DFT results

Task: estimate the HSE06 on r²SCAN geometries result for a Ga atom (bonded to 5 O at 1.87 to 2.04 Å) in amorphous InGaZnO4 (cooled at 270 K/ps) (defect-free, quenched sample 4) (remark: such values missed their lab check; a learned potential made the glass; the sign means little, as η is near 1).
Answer: C_Q (e²qQ/h) of ⁷¹Ga 10.3 MHz

Task: estimate the HSE06 on r²SCAN geometries result for a Ga atom (bonded to 4 O; 3.77 Å from the defect) at an O vacancy (charge 0; the missing O was bonded to 4 Ga; nearest metals Ga at 1.4 Å, Ga at 2.0 Å, Ga at 2.1 Å, Ga at 2.2 Å and Ga at 3.4 Å) in am-Ga₂O₃ (remark: such values missed their lab check; a learned potential made the glass).
Answer: C_Q (e²qQ/h) of ⁷¹Ga 19.7 MHz